When the reaction O-H* + Ru(C6H6)(chd) → O-Ru(C6H6)(chd·H)* (Ru(C6H6)(chd) = (benzene)(1,3-cyclohexadiene)ruthenium) at a full inhibitor layer of (dimethylamino)trimethylsilane (bound by SiMe3(NMe2) + H* → SiC3H9* + C2H7N; 2.8 per nm²), less one molecule per cell, on a-SiO2 slab with 4.1 surface OH per nm² (1.45 nm² cell, gas at 10 Pa) is calculated with transition-state theory on optB88-vdW//r2SCAN+rVV10 (remark: not checked against measurements; an unconfirmed saddle; one patch of a glass that a learned potential made; the slab has a lower form; with estimated vibrations), the Arrhenius activation energy of the surface reaction starting from the adsorbed state at 250 °C is 1.27 eV, the log10 of the rate constant from the adsorbed state in s⁻¹ at 250 °C is 0.3, the lg(k_rev/s⁻¹), T = 250 °C is 7.6 and the lg(r_f / s⁻¹) per site, reverse reaction excluded, T = 250 °C is -5.8.